At the r2SCAN level, a Gd-for-Al substitution in 2H-aluminium nitride (charge state q = 0) shows an on-site force constant of Gd (softest direction) of 21.4 eV/Å², an on-site force constant of Gd (intermediate direction) of 25.3 eV/Å² and an on-site force constant of Gd (stiffest direction) of 25.3 eV/Å².